Simulation summary

When scandium zirconium antimonide (ScZr2Sb) in No. 63 is calculated with derived from r2SCAN, and from the RPA on the lowest face (on RPBE's orbitals, with r2SCAN's relaxation), the product of shear modulus and interatomic spacing divided by the surface energy in the random phase approximation is 11.7.
We ran derived from r2SCAN, and from the RPA on the lowest face (on RPBE's orbitals, with r2SCAN's relaxation) on AlB2-type scandium diboride in No. 191 and found that its product of shear modulus and interatomic spacing divided by the surface energy in the random phase approximation is 16.9.